DFT (PBE) predicts that Y3Sc4N7 in Cm has an energy relative to the C2/m order with 48% unlike pairs of 2.807 meV/atom.
PET-OMat-S (machine-learned potential) predicts that Ti5Nb2N7 in C2/m (ordered, space group C2/m, 38% unlike pairs) has an energy relative to the C2/m order with 48% unlike pairs of -1.193 meV/atom.